DFT results

Calculations on AlCuAgMn (space group #216) (biaxially strained by -2% in the (001) plane) with DFT (r2SCAN) yield an electronic DOS in a window of about ±0.2 eV centered on the Fermi energy of 0.336 states/eV per atom, an avg. Fermi velocity vF of 8.242 10⁵ m/s, a spin polarisation near the Fermi level of -21.17 %, a maximum site-projected spin moment of 3.877 Bohr magnetons, an E(ε) − E(0) of 0.483 meV atom⁻¹ and a mean in-plane stress (negative in compression) of -0.356 GPa.
With hybrid DFT (HSE06), we obtain for Ag₅Sr (space group #216) an E_form of -0.15 eV/atom.